DFT results

According to ωB97X-D3(BJ), the transition state for the gas-phase protolysis reaction BCl(OH)2 + H2O → B(OH)3 + HCl (on the singlet surface) has a r_B–Cl (breaking bond) of 2.37 Å, a Mayer bond order of the breaking B–Cl bond of 0.52, a r_H–O (breaking bond) of 1.08 Å, a Mayer bond order of the breaking H–O bond of 0.65, a length of the developing boron–oxygen bond of 1.54 Å and a Mayer bond order of the developing boron–oxygen bond of 0.86. According to ωB97X-D3(BJ), the gas-phase MoH2(O)Cl2···BH3 adduct formed prior to ligand exchange to MoH3(O)Cl and BH2Cl (singlet state) has a B-Cl internuclear distance for the bond formed in going from reactants to products of 3.45 Å and a Mayer bond order for the boron–chlorine bond established in the course of the reaction of 0.00. According to ωB97X-D3(BJ), the TS of the ligand exchange GeCl4(g) + BBr3(g) → GeBrCl3(g) + BBr2Cl(g) (on the singlet surface) has a length of the developing boron–chlorine bond of 1.94 Å and a Mayer bond order of the developing boron–chlorine bond of 0.85. According to ωB97X-D3(BJ), the transition state of the gas-phase addition Ta((CH3)3CN)(N(CH3)2)3 + BCl3 → Ta(BCl2NC(CH3)3)(N(CH3)2)3Cl (singlet channel, step 1 out of 2) has a B-Cl bond length (bond that breaks during the reaction) of 1.76 Å, a B–Cl Mayer BO (bond cleaved in the reaction) of 1.21, a Ta-Cl internuclear distance for the bond formed in going from reactants to products of 3.28 Å, a Mayer bond order for the tantalum–chlorine bond established in the course of the reaction of 0.12, a B-N internuclear distance for the bond formed in going from reactants to products of 2.74 Å and a Mayer bond order for the boron–nitrogen bond established in the course of the reaction of 0.10. At the ωB97X-D3(BJ) level, the RhH2Cl···BH2Cl product complex formed by gas-phase ligand exchange between RhHCl2 and BH3 (2S+1 = 3) shows a B-Cl internuclear distance for the bond formed in going from reactants to products of 1.88 Å and a Mayer bond order for the boron–chlorine bond established in the course of the reaction of 0.92.